Q: What does r2SCAN+rVV10 give for Nd-substituted Pbca ZrO<sub>2</sub> (antipolar orthorhombic), Nd/(all cations) = 6.25%, compensating O vacancy site fraction = 1.56% (clamped to the polar phase's (001) plane at 0% biaxial strain, in its own lowest orientation, one quasi-random Zr30Nd2O63 cell)?
A: The average effective coordination number of Nd is 6.5, the mean bond distance of Nd to its bonded neighbours is 2.351 Å, the average effective coordination number of Zr is 6.7, the mean bond distance of Zr to its bonded neighbours is 2.151 Å, the average effective coordination number of O is 3.4 and the mean bond distance of O to its bonded neighbours is 2.155 Å.